First-principles data

- amorphous In-Ga oxide (In:Ga = 2:1), O atom (bonded to 3 In and 1 Ga; 3.56 Å from the defect) at an O vacancy (charge 0; the missing O was bonded to 4 In; nearest metals In at 1.8 Å, In at 2.1 Å, In at 2.3 Å, In at 2.7 Å and Ga at 3.7 Å): HSE06 on r2SCAN geometries (remark: such values missed their lab check; a learned potential made the glass) quadrupole coupling C_Q of ¹⁷O -2.70 MHz
- bulk diffusion of Re in Ir: PBEsol (remark: the same calculation in r2SCAN missed its lab check; not relaxed in its magnetic state) energy of the pair of substitutional Re and a vacancy on Ir sites above the most stable state of Re there 1.86 eV
- beta-gallium(III) oxide, Co substituting for Ga, on the Ga site with 6 O neighbours at a mean 2.00 Å, net spin 0 μB at charge 0 and 1 μB at charge -1, in a metastable form at charge -1: HSE06 (remark: the spin is unsure; a lower electronic state was found; the host also self-traps holes; such values missed their lab check) emission width at 0 K (hole capture at charge -1) 0.63 eV
- Al₃InP₄ (space group P4̄3m, cubic), Hf substituting for Al, an ordered alloy, with the pure elements as reservoirs: r2SCAN with HSE06 band edges (remark: not checked against measurements) formation energy with Fermi level in mid gap 0.49 eV, most stable charge with Fermi level in mid gap 1 e
- Ge(110):H (1 H per top Ge), etch step (*Ge)(*GeH)GeF2 → the surface without it + GeF2(g) (GeF2 leaving; once the site has reacted with 1 HF), 1.36 nm² cell: r2SCAN+rVV10 (remark: its k-points omit Γ, so the gap may be too wide) lowest unoccupied level of the slab (after the step, with any gaseous product gone, relative to vacuum) -3.61 eV
- a-In–Ga–Zn–O with cation ratio In:Ga:Zn = 4:1:1, In atom (bonded to 6 O; 3.40 Å from the defect) at an O vacancy with one H 4.2 Å away (charge -1; as H on metal; the missing O was bonded to 1 In and 2 Ga; the metals nearest to the vacant site are Zn at 1.7 Å, In at 1.8 Å, In at 2.3 Å, In at 2.4 Å and Ga at 3.5 Å): LAK on r2SCAN geometries (remark: such values missed their lab check, which had only other elements; a learned potential made the glass; metals trap two of the electrons, and in HSE06 such forms are almost never as stable as charge +1; the sign means little, as η is near 1) quadrupole coupling C_Q of ¹¹⁵In 114 MHz
- non-crystalline In-Zn oxide of metal composition In:Zn = 2:1, O atom (bonded to 3 In; 2.41 Å from the defect) at interstitial H (charge +1; as a hydroxyl; nearest metals In at 2.6 Å, In at 2.6 Å, In at 2.9 Å, In at 3.4 Å and In at 3.5 Å): r2SCAN (remark: not checked against measurements; a learned potential made the glass; without the cell's charged background, about 0.2 eV higher per unit of positive charge; with the core hole its sign may differ) initial-state O 1s binding-energy shift (relative to its element's mean in the defect-free film) -0.33 eV, initial-state O 1s binding-energy shift (relative to the same atom without the defect) 0.23 eV
- polar Pca2₁ phase of ZrO₂ with 6.25 cat.% Ba and 12.5 cat.% Nb, stress-free, one quasi-random Zr26Nb4Ba2O64 cell, single domain, axis 1 the long one and 3 along the polarization as counted from fluorite: HSE06 (remark: not checked against measurements) piezoelectric constant e33 -2.39 C/m², piezoelectric constant e31 -4.04 C/m², piezoelectric constant e32 -3.09 C/m², piezoelectric constant e15 -0.52 C/m², piezoelectric constant e24 0.36 C/m²
- the transition state for diffusion of F into the Co/Si-terminated CoSi2(110) surface, 1.2 F atoms/nm², between its most stable site on the surface and that up to 2.15 Å deep: rev-vdW-DF2 largest displacement of a host atom 0.84 Å, strain energy of the host lattice 2.79 eV
- gaseous InC9H23N2O in the saturated vapor over solid In2(C7H17N2O)2(Me)4 (C7H17N2O has SMILES CN(C)CC([O-])CN(C)C), molecular crystal, space group P-1, 1 formula unit per primitive cell, an ordered model of a disordered crystal: r2SCAN-D4//rev-vdW-DF2 (remark: the same calculation in rev-vdW-DF2 missed its lab check on differences between like compounds; melting and decomposition are ignored; this method overstates metal-organics' vapor pressures, on average over tenfold; a very soft mode may overstate the entropy and pressure) mole fraction (at the temperature where the vapor pressure is 1 Torr) 0.0048
- interstitial Ni in borosilicate glass at 4 B : 15 Si, charge -1, Fermi level at mid-gap, mean over cells' lowest sites: HSE06 on r2SCAN geometries (remark: not checked against measurements; the glass is a bond-switching model) solution energy (against a free Ni atom) 0.81 eV
- α-cristobalite SiO2(101) with 4.9 single silanols per nm², band of the Si-O stretch of OH bonded to Si and Ta (mixed with the Si-O stretch of OH bonded to Si; one mode per cell) at the reacting site before the step Ta-O-H* + HfCl4 → Ta-O-HfCl3* + HCl (earlier: TaCl5 binds at O-H and loses Cl as HCl, then H2O replaces the grafted group's Cl with OH, releasing HCl (four times)), 1.6 nm² cell: PBEsol (remark: not checked against measurements) infrared intensity (per cell, field normal to the surface) 36 km/mol
- Si at the coincidence interface of Ru(0001) with two sheets of graphene, one solute atom per 0.82 nm², matched at 13:16 surface cells, rotated by 13.9°, graphene strained by -1% and -1%: RPBE+D4 (remark: the same calculation in r2SCAN missed its lab check; an idealized interface, with no sites tried inside the graphene; its dispersion energy is unsure; its electronic state is unsure) Rice-Wang change in the work of separation per solute atom (negative if embrittling) (solute on the graphene fracture surface) 5.89 eV
- Co (cobalt) (space group P6₃/mmc, hexagonal), self-supporting film (orientation (101̄0), thickness 2.98 nm), 28 atomic layers, both faces Co-terminated and cut 0.71 Å above the next layer, 300 K, current along [0001]: r2SCAN on rescaled PBEsol geometries (remark: not checked against measurements; a lower magnetic state may have been missed) ballistic conductance per width (Fermi level shifted by -0.2 eV) 41.0 G₀/nm, ballistic conductance per width (Fermi level shifted by -0.1 eV) 41.8 G₀/nm, ballistic conductance per width (Fermi level shifted by +0.1 eV) 44.4 G₀/nm, ballistic conductance per width (Fermi level shifted by +0.2 eV) 45.8 G₀/nm
- Al₇GaN₈ (space group Cm, monoclinic), Pt interstitial, an ordered alloy, in the growth that favours it most, with chemical potentials relative to the elements of -1.36 eV for Pt: r2SCAN with HSE06 band edges (remark: a lower state may be missing; not checked against measurements) formation energy with Fermi level at valence band top (charge +1) 7.12 eV, formation energy with Fermi level at valence band top (charge -1) 13.47 eV, formation energy with Fermi level at valence band top (charge -2) 18.19 eV, formation energy with Fermi level at valence band top (charge -3) 24.05 eV
- wurtzite zinc oxide (space group P6₃mc, hexagonal), Ag–vacancy defect pair (Ag_{Zn}–V_{O}), charge +2, spin 1/2, about Cs symmetry, nucleus: Zn with 4 O at 1.95 to 2.00 Å, 3.07 Å from the atom with the most spin, mean of 2 alike: HSE06 (remark: the isotropic part lacks core polarization) principal ⁶⁷Zn hyperfine value (smallest in size) -4.33 MHz, principal ⁶⁷Zn hyperfine value (middle in size) -6.64 MHz, principal ⁶⁷Zn hyperfine value (largest in size) -7.09 MHz
- non-crystalline Ga-Zn oxide of metal composition Ga:Zn = 1:2, Zn atom (bonded to 4 O; 3.31 Å from the defect) at interstitial H (charge +1; as a hydroxyl; nearest metals Ga at 2.5 Å, Zn at 2.5 Å, Zn at 2.8 Å, Ga at 3.0 Å and Zn at 3.3 Å): LAK on r2SCAN geometries (remark: such values missed their lab check; a learned potential made the glass; includes a lasting rearrangement of the glass) quadrupole coupling C_Q of ⁶⁷Zn -10.7 MHz
- monoclinic ZrO2 (space group P21/c), Fe on Zr's site, charge -1, 5 unpaired electrons, no free-carrier scattering, 1e20 defects/cm³: HSE06 (partly with r2SCAN force constants) + T-matrix and Boltzmann transport (remark: the same calculation in r2SCAN missed its lab check on dopants that give free carriers; leaves out scattering by the defect's spin or reorientation; the host's anharmonic force constants fit less well than usual) mean phonon-defect scattering rate from the mass change alone (1.5 THz) 0.070 ns⁻¹, mean phonon-defect scattering rate from the mass change alone (2 THz) 0.22 ns⁻¹, mean phonon-defect scattering rate from the mass change alone (3 THz) 1.4 ns⁻¹, mean phonon-defect scattering rate from the mass change alone (4 THz) 5.0 ns⁻¹, mean phonon-defect scattering rate from the mass change alone (6 THz) 21 ns⁻¹, mean phonon-defect scattering rate from the mass change alone (8 THz) 22 ns⁻¹
- 4H-silicon carbide (space group P6₃mc, hexagonal), vacancy–O defect pair (V_{Si}–Oᵢ), on the hexagonal site of Si, net spin 1 μB at charge +1 and 0 μB at charge 0: r2SCAN (remark: the same atoms are lower as another defect; the spin is unsure; may be a broken-symmetry spin state; the carrier changes its orbital on the way; such barriers missed their lab check, and real ones can be far lower) classical capture barrier from the configuration-coordinate curves (hole capture at charge 0) 0.00 eV
- amorphous InGaZnO4 of low density (5.24 g/cm³), O atom (neighbours Zn at 1.93 Å (which has 4 O), Zn at 1.95 Å (4 O), In at 2.10 Å (5 O), Zn at 2.31 Å (4 O)), defect-free, quenched sample 8, 1 eV broadening, energy scale calibrated to ZnO's measured peak: r2SCAN with a full core hole (remark: not checked against measurements; a learned potential made the glass) peak cross-section of the O K-edge absorption (1st of 4 peaks) 1.34 Mb, peak cross-section of the O K-edge absorption (2nd of 4 peaks) 0.66 Mb, peak cross-section of the O K-edge absorption (3rd of 4 peaks) 0.58 Mb, peak cross-section of the O K-edge absorption (4th of 4 peaks) 0.49 Mb
- SiH3N(CH3)2 adsorbed on Si/Ti-terminated Ti5Si3(0001): optB88-vdW//rev-vdW-DF2 (remark: the same calculation in rev-vdW-DF2 missed its lab check; the program warned about an electronic state) adsorption energy (negative if bound) -2.97 eV, formation energy (against CH4(g), NH3(g), SiH4(g) and H2(g)) -1.39 eV
- monoclinic HfO₂(1̄11), bare, reaction SiH3(NSi2H6) → SiH3* + NSi2H6* (dissociative adsorption), 1.31 nm² cell: transition-state theory on HSE06-D3(BJ)//r2SCAN+rVV10 (remark: r2SCAN+rVV10 missed its lab check on barriers; a higher saddle may lie on the way) log10 of the rate constant of crossing the barrier in s⁻¹ (from the adsorbed state, 100 °C) 10.1, log10 of the rate constant of crossing the barrier in s⁻¹ (from the adsorbed state, 200 °C) 10.8, log10 of the rate constant of crossing the barrier in s⁻¹ (from the adsorbed state, 300 °C) 11.3, log10 of the rate constant of crossing the barrier in s⁻¹ (from the adsorbed state, 400 °C) 11.6
- CH2CHCHCH2 adsorbed on Si-terminated hexagonal MoSi2(10-11): rev-vdW-DF2 (remark: this method missed its lab check on binding energies) harmonic free energy of adsorption at 10 Pa (200 °C) -0.15 eV, harmonic free energy of adsorption at 10 Pa (300 °C) 0.13 eV, harmonic free energy of adsorption at 10 Pa (400 °C) 0.41 eV
- NiCp(NO) adsorbed on Al/Ni-terminated NiAl(110) precovered with 6.4 CH3 per nm², 0.94 nm² cell: rev-vdW-DF2 shortest bond from adsorbate Ni to surface Ni 2.43 Å, shortest bond from adsorbate Ni to surface Al 2.66 Å, shortest bond from adsorbate N to surface Ni 1.85 Å, shortest bond from adsorbate N to surface Al 1.91 Å, shortest bond from adsorbate O to surface Al 1.89 Å, shortest bond from adsorbate O to surface Ni 2.09 Å
- oxygen vacancy with 2 added fluorine atoms near the interface of SiO₂ deposited on 4H-SiC(112̄0), 0.6 Å into the amorphous SiO2 from interface 1: TASK (remark: one site in one model; one charge is only metastable; includes a wider rearrangement of the stack; its rebonding leaves an atom further out short of a bond; the same calculation in HSE06 missed its lab check) transition level above valence band of 4H-SiC (+1/0) -1.16 eV
- anatase-type TiO₂ with Ti-site co-doping by 1 Gd and 1 Ta per 16 formula units, lowest arrangement found, stress-free, space group P1, the ideal anatase cell's axes a ≤ b, single domain at 0 K and fixed strain: LDA (remark: the same calculation in r2SCAN+rVV10 missed its lab check; a very soft mode makes the permittivity uncertain along one axis; the cell is polar, so this may be a frozen ferroelectric's response) mean static permittivity 55.9, static permittivity along a 92.9, static permittivity along b 47.4, static permittivity along c 27.5
- MgZnO₂ (Pmc21) with Ga replacing 6.25% of the Zn atoms, i.e. 1.3×10²¹ Ga atoms per cm³, ordered alloy, periodic array of neutral dopants, at the undoped r2SCAN lattice, no spin-orbit coupling: LAK on r2SCAN geometries (remark: the same calculation in HSE06 missed its lab check) Fermi level above the valence band edge 3.863 eV, rise of the absorption edge 1.021 eV, optical effective mass of the electrons 0.504 m_e, unscreened plasma energy 1.90 eV
- MgCl₂(101̄4) facet, ligand transfer Cl* + Si(CH3)3(NMe2) → NMe2* + SiCl(CH3)3, which hands NMe2 to a top Mg atom (originally bonded to 5 Cl), 1.56 nm² cell: RPBE//r2SCAN+rVV10 (remark: r2SCAN+rVV10 missed its lab check on barriers) activation barrier (from the adsorbed state) 2.18 eV, transition-state energy (relative to the separated reactants) 2.29 eV, reverse barrier (from the adsorbed products) 0.30 eV
- HfZrO4 (space group Pc), interstitial O, polar orthorhombic phase, Hf and Zr in alternate (001) planes, charge -2, C1 symmetry: RPBE at r2SCAN's lattice mean distance from O to 2 Zr neighbours (for the defect's O) 2.092 Å
- bixbyite indium(III) oxide (space group Ia3̄, cubic), N–Ti defect pair (N_{O}–Ti_{In}), charge +3, C1 symmetry: r2SCAN bond length N-O (at the defect) 1.357 Å, net spin moment 1 μB
- gas-phase protolysis Rh(EtCp)(cod) + CH3OH → Rh(CH3O)(cod) + EtCpH, EtCpH: 1-ethylcyclopentadiene, cod: 1,5-cyclooctadiene: r2SCAN-D4//ωB97X-D3(BJ) (remark: the same calculation in ωB97M-V missed its lab check on transition metals' reaction enthalpies) reaction enthalpy at 298 K 147.2 kJ/mol
- the gas-phase dissociative electron attachment e⁻ + PMe2(SiMe3) → PMe2⁻ + SiMe3: CCSD(T)//ωB97X-D3(BJ) (remark: not checked against measurements) thermochemical threshold energy at 0 K 2.46 eV